{"compound": "Mg(V0.25Al0.75)2O4", "space_group": "I4_1/amd, no. 141", "system": "random mixed crystal", "method": "r2SCAN+U", "mixing energy [meV/atom]": 10.6, "interaction parameter [eV per shared site]": 0.197, "density [g/cm³]": 3.75, "volume above Vegard's law [%]": 0.2}
{"compound": "MoSe1.857O0.143", "space_group": "R3m", "system": "random alloy", "method": "r2SCAN+rVV10", "mixing energy [meV/atom]": 25.6, "interaction parameter [eV per shared site]": 0.579, "density [g/cm³]": 6.68, "volume above Vegard's law [%]": 2.3}